DFT results

With r²SCAN+rVV10 on rev-vdW-DF2 geometries, we obtain for an ordered monolayer of the thiol C7H8S (R-SH → RS* + ½ H2, R = benzyl) on clean Al(111) (packing density 4.84 molecules/nm², 2 per supercell) (remark: this kind of calculation missed its lab check; such changes were mostly too negative; a thicker slab binds a little more weakly) a change in work function after coating (Δφ) of -0.85 eV. Calculations on an ordered monolayer of the carboxylic acid C5H10O2 (R-COOH → RCOO* + ½ H2, R = butyl) on clean Ru(10-10) (packing density 4.36 molecules/nm², 1 per supercell) with rev-vdW-DF2 (remark: this kind of calculation missed its lab check; such changes were mostly too negative) yield a change in work function after coating (Δφ) of -1.47 eV. With rev-vdW-DF2, we obtain for an ordered monolayer of the carboxylic acid C5H10O2 (R-COOH → RCOO* + H*, R = butyl, H* on a surface anion) on clean wurtzite ZnO(10-10) slab (packing density 4.47 molecules/nm², 3 per supercell) (remark: this kind of calculation missed its lab check; such changes were mostly too negative) a work function change upon coating (vacuum level shift, no band bending) of -0.62 eV. Calculations on an ordered monolayer of the amine C10H6F17N (R-NH2 → RNH2*, R = 1H,1H,2H,2H-perfluorodecyl) on bare rutile TiO2(110) (3.49 molecules per nm², 2 per cell) with rev-vdW-DF2 (remark: this kind of calculation missed its lab check; sensitive to the slab's thickness; such changes were mostly too negative) yield a work function change upon coating (vacuum level shift, no band bending) of -0.75 eV. Calculations on an ordered monolayer of the amine C10H6F17N (R-NH2 → RNH2*, R = 1H,1H,2H,2H-perfluorodecyl) on bare Rh(111) (2.68 molecules per nm², 1 per cell) with optB88-vdW on rev-vdW-DF2 geometries (remark: this kind of calculation missed its lab check; such changes were mostly too negative; noisy by about 0.05 eV) yield a change in work function after coating (Δφ) of -1.41 eV. With optB88-vdW on rev-vdW-DF2 geometries, we obtain for an ordered monolayer of the silanetriol C12H28O3Si (O-H* + R-Si(OH)3 → O-Si(OH)2R* + H2O, R = dodecyl) on hydroxylated monoclinic HfO₂ (001) with a bridging OH coverage of 7.6 per nm² (packing density 3.79 molecules/nm², 1 per supercell) (remark: this kind of calculation missed its lab check; such changes were mostly too negative; the silanes aren't cross-linked) a work function change upon coating (vacuum level shift, no band bending) of -0.53 eV. With optB88-vdW on rev-vdW-DF2 geometries, we obtain for an ordered monolayer of the thiol C4H10S (R-SH → RS* + ½ H2, R = butyl) on bare θ-TaN(0001), ending in Ta (4.48 molecules per nm², 1 per cell) (remark: this kind of calculation missed its lab check; such changes were mostly too negative; noisy by about 0.05 eV) a change in work function after coating (Δφ) of -1.94 eV. With BEEF-vdW on rev-vdW-DF2 geometries, we obtain for an ordered monolayer of the phosphonic acid C6H7O3P (R-PO(OH)2 → RPO3H* + ½ H2, R = phenyl) on clean Pt(111) (packing density 4.28 molecules/nm², 2 per supercell) (remark: this kind of calculation missed its lab check; such changes were mostly too negative) a change in work function after coating (Δφ) of -2.00 eV. With rev-vdW-DF2, we obtain for an ordered monolayer of the phosphonic acid C2H7O3P (R-PO(OH)2 → RPO3H* + ½ H2, R = ethyl) on bare Au(111) (4.58 molecules per nm², 1 per cell) (remark: this kind of calculation missed its lab check; such changes were mostly too negative; without the herringbone reconstruction) a change in work function after coating (Δφ) of -1.21 eV. With BEEF-vdW on rev-vdW-DF2 geometries, we obtain for an ordered monolayer of the phosphonic acid C8H19O3P (R-PO(OH)2 → RPO3H* + ½ H2, R = octyl) on clean Ni(111) (packing density 3.21 molecules/nm², 1 per supercell) (remark: this kind of calculation missed its lab check; such changes were mostly too negative) a change in work function after coating (Δφ) of -1.14 eV. With BEEF-vdW on rev-vdW-DF2 geometries, we obtain for an ordered monolayer of the carboxylic acid C12H25NO2 (R-COOH → RCOO* + ½ H2, R = 11-aminoundecyl) on clean (110) facet of RuAl (packing density 3.19 molecules/nm², 2 per supercell) (remark: this kind of calculation missed its lab check; r2SCAN+rVV10's magnetism here may be an artefact; such changes were mostly too negative) a change in work function after coating (Δφ) of -1.71 eV. With rev-vdW-DF2, we obtain for an ordered monolayer of the phosphonic acid C18H39O3P (R-PO(OH)2 → RPO3H* + H*, R = octadecyl, H* on a surface anion) on clean (10-10) facet of GaN (packing density 2.43 molecules/nm², 2 per supercell) (remark: this kind of calculation missed its lab check; such changes were mostly too negative; protons moved, so the layer isn't quite the equation's product) a work function change upon coating (vacuum level shift, no band bending) of 0.68 eV. Calculations on an ordered monolayer of the sulfonic acid C8H18O3S (R-SO3H → RSO3* + H*, R = octyl, H* on a surface anion) on bare AlN(10-10) (4.32 molecules per nm², 2 per cell) with BEEF-vdW on rev-vdW-DF2 geometries (remark: this kind of calculation missed its lab check; such changes were mostly too negative) yield a work function change upon coating (vacuum level shift, no band bending) of -0.53 eV. Calculations on an ordered monolayer of the carboxylic acid C13H10O2 (R-COOH → RCOO* + ½ H2, R = biphenyl-4-yl) on bare NiAl(110) (3.46 molecules per nm², 2 per cell) with BEEF-vdW on rev-vdW-DF2 geometries (remark: this kind of calculation missed its lab check; such changes were mostly too negative) yield a change in work function after coating (Δφ) of -1.69 eV. With BEEF-vdW on rev-vdW-DF2 geometries, we obtain for an ordered monolayer of the phosphonic acid C4H11O3P (R-PO(OH)2 → RPO3H* + ½ H2, R = butyl) on bare Pd(111) (3.81 molecules per nm², 1 per cell) (remark: this kind of calculation missed its lab check; r2SCAN+rVV10's magnetism here may be an artefact; such changes were mostly too negative) a change in work function after coating (Δφ) of -0.99 eV.